Simulation summary

formula, space group, method, theoretical band gap [eV]
Sr3ZnCoO6, P-1, r²SCAN+U, 1.66
AgVSe2, Pbcm, HSE, 1.26
Na2Cd2F7, No. 65, HSE, 0.00
K2NaPuO5, No. 71, HSE, 3.19
BaAg2PdF6, C2/m, HSE, 3.29
Zn3(AsO4)2, P21/c, HSE, 4.38
GeAsSe, No. 12, HSE, 1.07
Zr3NiGe3, C2/m, HSE, 0.00
CsMg4SbAs2, No. 123, HSE, 1.53
GdPuH2I4, P-6m2, HSE, 2.78
Cs2CoNpO6, No. 139, HSE, 2.04
Pd8TeSe2, No. 12, HSE, 0.00
Ba3InBi3, No. 64, HSE, 0.47
ordered Cs0.5Rb0.5YbBi, No. 99, HSE, 1.31
RbVO(PO4), No. 19, HSE, 4.38
K2Np2TiS6, No. 12, HSE, 0.38